Q: What does PBE0-D3(BJ)//ωB97X-D3(BJ) give for gaseous CoCp(CO)(SMe2) (name: carbonyl(cyclopentadienyl)(dimethyl sulfide)cobalt) (remark: a ground state's spin is unsure)?
A: The singlet-to-triplet electronic energy change is 0.15 eV.